PBEsol predicts that rhombohedral InAgBr$_2$ (R3m) (remark: doubtful) has a hole mass (harmonic mean over directions) of 0.972 m_e.

LDA predicts that SnSeS (P1) (-0.5% biaxial strain in the (001) plane) has a hole mass (harmonic mean over directions) of 0.553 m_e, an energy relative to the unstrained cell of 0.494 meV/atom and a mean in-plane stress, positive in tension of -0.681 GPa.

r2SCAN+D4 predicts that In3AlN4 (Pm) (-1.5% biaxial strain in the (100) plane) has a hole mass (harmonic mean over directions) of 0.279 m_e.

PBEsol predicts that rhombohedral ZnPtF$_6$ (R$\bar{3}$) (uniaxial strain ∥ [11$\bar{2}$0]: -0.5%) (remark: doubtful) has a hole mass (harmonic mean over directions) of 3.197 m_e.

PBE+D3(BJ) gives trigonal Na$_2$CuBr$_3$ (P$\bar{3}$m1) a hole mass (harmonic mean over directions) of 2.241 m_e.

PBE gives monoclinic Y$_2$HfTiO$_7$ (Cm) ((010) plane strained biaxially by -3%) a hole mass (harmonic mean over directions) of 1.424 m_e, an energy relative to the unstrained cell of 14.67 meV/atom and a mean in-plane stress, positive in tension of -4.924 GPa.

GFN1-xTB (tight binding) gives monoclinic ZrTi$_3$O$_8$ (P2) a hole mass (harmonic mean over directions) of 1.361 m_e.

PBEsol gives tetragonal Lu$_2$ScAlO$_6$ (P4/mmm) (remark: doubtful) a hole mass (harmonic mean over directions) of 0.663 m_e.

PBEsol gives tetragonal BaCaTi$_2$O$_6$ (P4/mmm) (remark: doubtful) a hole mass (harmonic mean over directions) of 1.130 m_e.

PBE gives monoclinic B$_3$Ta$_3$N$_8$ (Pm) (remark: doubtful) a hole mass (harmonic mean over directions) of 1.080 m_e.

r2SCAN+D4 gives trigonal Mg$_2$CdZn$_3$O$_6$ (P3m1) ((11$\bar{2}$0) in-plane biaxial strain of +2.4%, no out-of-plane cell relaxation) a hole mass (harmonic mean over directions) of 1.192 m_e.

RPBE gives In4Ga2P5As (Pm) a hole mass (harmonic mean over directions) of 0.127 m_e.

r2SCAN+rVV10 gives tetragonal LaBiAl$_2$O$_6$ (P4$_2$/mcm) a hole mass (harmonic mean over directions) of 1.135 m_e.

PBEsol gives monoclinic Mg$_3$HgS$_3$Se (Pm) a hole mass (harmonic mean over directions) of 0.416 m_e.

PBE predicts that orthorhombic Ba$_2$ScTaO$_6$ (Pmm2) ((010) plane strained biaxially by -1%) has a hole mass (harmonic mean over directions) of 1.639 m_e.

r2SCAN predicts that Mg3Se2Te (P63mc) has a hole mass (harmonic mean over directions) of 0.572 m_e.

PBEsol gives CrO (P42/mmc) (remark: doubtful) a hole mass (harmonic mean over directions) of 6.073 m_e.

PBEsol predicts that Cs3LuI3Br3 (R3m) (at 1 GPa) has a hole mass (harmonic mean over directions) of 1.380 m_e.

rev-vdW-DF2 predicts that orthorhombic lead(II) oxide (Cmc2$_1$) (with the lattice vectors of SnO) has a hole mass (harmonic mean over directions) of 1.494 m_e.

PBE predicts that tetragonal MgCd$_2$ZnSe$_4$ (I$\bar{4}$) has a hole mass (harmonic mean over directions) of 0.267 m_e.

PBEsol gives rhombohedral InGa$_2$AlO$_6$ (R3) (shear strain of +3.38% between the [0001] and [11$\bar{2}$0] directions) (remark: doubtful) a hole mass (harmonic mean over directions) of 2.156 m_e.

PBE+D3(BJ) predicts that hexagonal Al$_4$SeS$_3$ (P$\bar{6}$m2) has a hole mass (harmonic mean over directions) of 0.567 m_e and an energy relative to the P3m1 order of -0.054 meV/atom.

PBE predicts that rhombohedral GaAlN$_2$ (R3m) ((0001) plane strained biaxially by +3%) has a hole mass (harmonic mean over directions) of 0.556 m_e, an energy relative to the unstrained cell of 25.88 meV/atom and a mean in-plane stress, positive in tension of 11.84 GPa.

PBEsol gives monoclinic Ge$_2$NPO (Cc) ((001) plane strained biaxially by +3.6%) (remark: doubtful) a hole mass (harmonic mean over directions) of 1.209 m_e.

GLLB-SC gives Ga2B2N3As (Pmm2) (at 2 GPa) (remark: doubtful) a hole mass (harmonic mean over directions) of 0.405 m_e.

r2SCAN predicts that trigonal Sr$_2$H$_3$I (P$\bar{3}$m1) (uniaxial strain ∥ [1$\bar{1}$00]: -1%) has a hole mass (harmonic mean over directions) of 0.373 m_e.

revPBE predicts that a two-dimensional (2D) nanosheet of tin monoselenide has a hole mass (harmonic mean over directions) of 0.216 m_e.

r2SCAN predicts that tetragonal Tl$_2$TaNbO$_6$ (P4/mmm) (remark: doubtful: the gap is so narrow that the bands may be inverted) has a hole mass (harmonic mean over directions) of 0.475 m_e.

PBE+D3(BJ) gives rhombohedral InAl$_4$P$_2$As$_3$ (R3m) (uniaxial strain ∥ [0001]: +1%) a hole mass (harmonic mean over directions) of 0.272 m_e.

PBE+D3(BJ) predicts that orthorhombic antimony(III) telluride (Pnma) (uniaxial strain ∥ [001]: -2.4%) (remark: doubtful: the gap is so narrow that the bands may be inverted) has a hole mass (harmonic mean over directions) of 0.557 m_e. When unstrained Sb2Te3 (R-3m) is measured, the hole mass is 0.34 m_e (lower valence band, pocket principal axis m2).

PBE predicts that orthorhombic MgZr$_2$O$_5$ (Cmcm) ((001) plane strained biaxially by +1.5%) (remark: doubtful) has a hole mass (harmonic mean over directions) of 1.091 m_e.

PBE+D3(BJ) gives germanium disulfide-II ((110) in-plane biaxial strain of -1.5%, no out-of-plane cell relaxation) a hole mass (harmonic mean over directions) of 0.555 m_e, an energy relative to the unstrained cell of 2.451 meV/atom and a mean in-plane stress, positive in tension of -1.131 GPa.